First-principles data

We ran r2SCAN on La5RuSn3 [P63/mcm] and found that its La 5d contribution to N(EF) in states per eV per La atom is 0.60, its La 4f contribution to N(EF) in states per eV per La atom is 0.092, its Ru 4d contribution to N(EF) in states per eV per Ru atom is 0.64, its Sn 5s contribution to N(EF) in states per eV per Sn atom is 0.009 and its Sn 5p contribution to N(EF) in states per eV per Sn atom is 0.69.

When InScLa [P4/nmm] is calculated with r2SCAN, the La 5d contribution to N(EF) in states per eV per La atom is 0.48, the La 4f contribution to N(EF) in states per eV per La atom is 0.054, the Sc 3d contribution to N(EF) in states per eV per Sc atom is 0.40, the In 5s contribution to N(EF) in states per eV per In atom is 0.011 and the In 5p contribution to N(EF) in states per eV per In atom is 0.33.

When La4RhGa [C2/c] is calculated with r2SCAN, the La 5d contribution to N(EF) in states per eV per La atom is 0.78, the La 4f contribution to N(EF) in states per eV per La atom is 0.083, the Rh 4d contribution to N(EF) in states per eV per Rh atom is 0.22, the Ga 4s contribution to N(EF) in states per eV per Ga atom is 0.036 and the Ga 4p contribution to N(EF) in states per eV per Ga atom is 0.41.

When Ca2InSi2 [P4/mbm] is calculated with r2SCAN, the Ca 3d contribution to N(EF) in states per eV per Ca atom is 0.29, the In 5s contribution to N(EF) in states per eV per In atom is 0.069, the In 5p contribution to N(EF) in states per eV per In atom is 0.24 and the Si 3p contribution to N(EF) in states per eV per Si atom is 0.30.

We ran r2SCAN on Ir₅MnTi₄ [P4/mmm] and found that its Ti 3d contribution to N(EF) in states per eV per Ti atom is 0.95, its Mn 3d contribution to N(EF) in states per eV per Mn atom is 0.16 and its Ir 5d contribution to N(EF) in states per eV per Ir atom is 0.52.

When Ce5Zr2O12 [C2/m] is calculated with r²SCAN+U, the Ce 5d contribution to N(EF) in states per eV per Ce atom is 0.020, the Ce 4f contribution to N(EF) in states per eV per Ce atom is 3.08, the Zr 4d contribution to N(EF) in states per eV per Zr atom is 0.011 and the O 2p contribution to N(EF) in states per eV per O atom is 0.031.

When TaTiB [Cmcm] is calculated with r2SCAN, the Ti 3d contribution to N(EF) in states per eV per Ti atom is 1.15, the Ta 5d contribution to N(EF) in states per eV per Ta atom is 1.08 and the B 2p contribution to N(EF) in states per eV per B atom is 0.14.

We ran r2SCAN on Zn₃Co [P6₃/mmc] and found that its Co 3d contribution to N(EF) in states per eV per Co atom is 0.85 and its Zn 3d contribution to N(EF) in states per eV per Zn atom is 0.009.